According to HSE06 hybrid DFT, the (10-10) surface of NaSrBi (space group P-62m) (21.6 Å film) has a mean distance to the nearest neighbour of 3.273 Å, a distance between the film's outermost nuclei of 20.20 Å and a shortest distance between two atoms of 3.118 Å.